EuFCl [P4/nmm]
functional: DD-PBE0
calculated band gap Eg: 3.25 eV

tetragonal Bi2O2Se [I4/mmm, No. 139], under +4.5% shear between [001] and [110]
functional: HLE17
calculated band gap Eg: 0.92 eV